First-principles data

When orthorhombic GdScO<sub>3</sub> (uniaxial strain ε = +1% along [100]) is calculated with SevenNet-l3i5 (machine-learned potential), the lowest zone-centre optic mode frequency (negative when imaginary) is 69.70 cm⁻¹. When 1T-HfSe<sub>2</sub> in P-3m1 is calculated with MACE-MPA-0+D3(BJ) (machine-learned potential), the lowest zone-centre optic mode frequency (negative when imaginary) is 121.6 cm⁻¹. We ran PBEsol on Ti<sub>4</sub>WCu<sub>3</sub> in P4/mmm (remark: doubtful) and found that its total magnetic moment per atom is 0.23 μ_B/atom. We ran PBEsol on KCuCl<sub>2</sub> in R-3m (+2% (0001) biaxial strain) and found that its lowest zone-centre optic mode frequency (negative when imaginary) is 82.48 cm⁻¹, its average high-frequency dielectric constant is 2.286, its isotropically averaged refractive index n(λ → ∞) is 1.512 and its birefringence n<sub>∥</sub> − n<sub>⊥</sub> relative to the optic axis is 0.143. We ran HSEsol on ZrTa<sub>2</sub>C<sub>2</sub> in Immm and found that its DOS near E<sub>F</sub> (about ±0.2 eV) is 0.252 states/eV per atom. We ran r2SCAN on Cd2Zn2S3Se in P3m1 and found that its volume per atom is 23.2 Å3/atom. When CdMgS2 in Pmn21 (-1.2% uniaxial strain along [001]) is calculated with r²SCAN-L, the elastic strain energy is 0.352 meV atom⁻¹ and the uniaxial tensile stress (negative in compression) is -0.318 GPa. We ran PET-OMAD-S (machine-learned potential) on Ag<sub>2</sub>HgPbS<sub>2</sub>Te<sub>2</sub> in Fmm2 and found that its arithmetic mean of the Voigt and Reuss shear moduli is 8.23 GPa, its isotropic Young's modulus in the Voigt–Reuss–Hill (VRH) scheme is 23.29 GPa, its Voigt-Reuss-Hill Poisson ratio ν<sub>VRH</sub> is 0.415, its longitudinal sound velocity v<sub>l</sub> (polycrystalline) is 2.891 km s⁻¹, its transverse sound velocity v<sub>t</sub> of the polycrystalline aggregate is 1.103 km s⁻¹ and its Θ<sub>D</sub> (elastic) is 121.3 K. When Ga7NSb6 in R3m is calculated with PET-OMat-S (machine-learned potential), the lowest zone-centre optic mode frequency (negative when imaginary) is -91.94 cm⁻¹. When ordered Sc<sub>0.5</sub>In<sub>0.5</sub>N in P-4m2 (uniaxial strain ε = +1.5% along [001]) is calculated with r2SCAN, the a is 3.494 Å, the c is 4.954 Å, the crystal density is 5.155 g/cm^3, the average nearest-neighbor distance is 2.125 Å, the shortest N nearest-neighbour distance is 2.108 Å and the maximum distance from N to its first-shell neighbors is 2.177 Å. When Cs<sub>3</sub>RbAuBr<sub>3</sub> in Amm2 is calculated with BEEF-vdW, the hole effective mass (harmonic mean over directions) is 3.838 m0 and the enthalpy of mixing ΔH<sub>mix</sub> from the Cmmm end members Cs<sub>4</sub>AuBr<sub>3</sub> and Rb<sub>4</sub>AuBr<sub>3</sub> is 3.165 meV atom⁻¹. We ran r2SCAN on Ba<sub>2</sub>PtSi in R3m and found that its electron-phonon resistivity at 300 K is 71.4 μΩ cm. We ran vdW-DF-cx on MgO (+1.2% (110) biaxial strain) and found that its elastic strain energy is 3.140 meV atom⁻¹ and its mean in-plane stress σ<sub>∥</sub> (positive = tensile) is 4.270 GPa. We ran HSE06 on Rb<sub>4</sub>PdPtH<sub>4</sub> in Cmmm and found that its calculated smallest direct gap is 1.806 eV. We ran r2SCAN on β-Ga<sub>2</sub>O<sub>3</sub> (-2% (001) biaxial strain) and found that its calculated electronic band gap is 3.21 eV. In experiments on unstrained Ga2O3 (β, C2/m), the band gap is 4.8 eV (298 K). We ran SCAN+rVV10 on Ta<sub>3</sub>C<sub>2</sub> in R-3c and found that its ΔH<sub>f</sub> is -0.60 eV/atom. We ran SevenNet-0+D3(BJ) (machine-learned potential) on Mg<sub>4</sub>SnZnO<sub>6</sub> in C2/m and found that its bulk elastic modulus is 158 GPa. When Ba<sub>2</sub>ZnO<sub>3</sub> in Cmc2<sub>1</sub> is calculated with PBE0, the calculated electronic band gap is 4.06 eV. We ran PET-OMat-S (machine-learned potential) on LaSH in P-6m2 and found that its C<sub>44</sub> is 39.53 GPa, its Voigt-Reuss-Hill Poisson ratio ν<sub>VRH</sub> is 0.238, its longitudinal sound velocity v<sub>l</sub> (polycrystalline) is 5.343 km s⁻¹, its transverse sound velocity v<sub>t</sub> of the polycrystalline aggregate is 3.131 km s⁻¹ and its Θ<sub>D</sub> (elastic) is 391.5 K. When Ni3In2Bi in P-6m2 is calculated with HSE06, the calculated electronic band gap is 0.00 eV. We ran LDA on NbRh2Al3 in P4/mmm (+2% biaxial strain in the (001) plane) and found that its volume per atom is 14.2 Å3/atom. We ran BEEF-vdW on LaPdZnGe<sub>2</sub> in I-4m2 (+1% (110) biaxial strain) and found that its volume per atom is 20.3 Å3/atom. When chalcopyrite CdGeAs<sub>2</sub> is calculated with HSE06, the calculated electronic band gap is 0.48 eV. Experiment gives CdGeAs2 (I-42d) a band gap of 0.54 eV (298 K). When HfSnSe<sub>2</sub>Te<sub>2</sub> in P-3m1 (uniaxial strain ε = -3.6% along [0001]) is calculated with rev-vdW-DF2, the lowest zone-centre optic mode frequency (negative when imaginary) is 23.56 cm⁻¹. When ZnAl<sub>2</sub>S<sub>4</sub> in R-3m is calculated with evGW0@r²SCAN, the calculated electronic band gap is 2.93 eV. When ZnAl2S4 (layered hexagonal) is measured, the band gap is 4.36 eV. We ran PET-MAD-S 1.6 (machine-learned potential) on Ti2TaNbGe2 in P-4m2 (remark: without LO-TO splitting) and found that its maximum zone-center phonon frequency (no LO-TO splitting) is 276 cm⁻¹. We ran PBEsol on Ca<sub>3</sub>AsFBr<sub>2</sub> in P4/mmm and found that its volume per atom is 26.6 Å3/atom. When beta-HgS in F-43m (+1% (001) biaxial strain) is calculated with WC (remark: doubtful: the pseudopotential, basis or grid may have caused an error), the lowest zone-centre optic mode frequency (negative when imaginary) is 202.3 cm⁻¹. We ran WC on CaGeO in P4/nmm (in the CaGeN lattice) and found that its DOS near E<sub>F</sub> (about ±0.2 eV) is 0.270 states/eV per atom. We ran r2SCAN on RuGa2 in Fddd (+1.5% biaxial strain in the (001) plane) and found that its calculated smallest direct gap is 1.156 eV. When BaSrCrTaO<sub>6</sub> in F-43m (P = 4 GPa) is calculated with mBJ (remark: not the ground state), the total magnetic moment per atom is 0.30 μ_B/atom. When LiAuH2 in R-3m (-1% uniaxial strain along [11-20]) is calculated with PBEsol+D3 (remark: without LO-TO splitting), the maximum zone-center phonon frequency (no LO-TO splitting) is 2032 cm⁻¹.